DFT (r2SCAN) run on PbMg2Se2Te (Immm, orthorhombic), uniaxial [001] strain of +2.25% finished: calculated band gap = 0.92 eV
rSCAN run on CoNi3Ge2Si2 (Pm, monoclinic) (remark: doubtful: it includes the strain energy of another functional's geometry) finished: enthalpy of formation = -0.34 eV per atom
BEEF-vdW run on FeCo4Ni8 (C2/m, monoclinic) finished: electronic density of states near the Fermi level (within about 0.4 eV) = 1.101 states/eV per atom, spin polarisation in the vicinity of the Fermi level = -67.82 %, maximum local spin moment = 2.654 Bohr magnetons
rev-vdW-DF2 run on As2Te5 (C2/m, monoclinic), +1% (100) biaxial strain finished: V/N = 30.9 Å^3/atom
hybrid DFT (HSE06) run on Mg2CuScS4 (I-42m) finished: calculated min. direct gap = 3.460 eV, harmonic mean of the directional hole effective masses = 1.626 m₀
HSE03 run on LaGdH2I4 (C2/m, monoclinic) finished: harmonic mean of the directional hole effective masses = 1.190 m₀, maximum local spin moment = 6.974 Bohr magnetons
PET-OMat-S (machine-learned potential) run on Ta2MoO8 (Cmm2, orthorhombic), at 5 gigapascals finished: V/N = 13.8 Å^3/atom
PET-OMAD-S (machine-learned potential) run on Na8AgAuBr6 (Immm, orthorhombic) finished: bulk modulus = 19 GPa